We ran GGA-PBEsol on Cd3Al2S5Se (No. 146) and found that its direction-averaged hole mass m_h (harmonic mean) is 0.913 mₑ.